Simulation summary

According to r2SCAN+SOC, TaZn$_{3}$ (P4/mmm) has a DOS near E$_{F}$ (about ±0.2 eV) of 0.245 states/eV per atom.